K3PBr6 (Fm-3m), at 1 GPa by HSE06 → theoretical energy gap 3.32 eV
Ta5WN6 (tantalum tungsten nitride) (#162) by PBEsol → density of states N(E) averaged over approximately EF ± 0.4 eV 0.292 states/eV per atom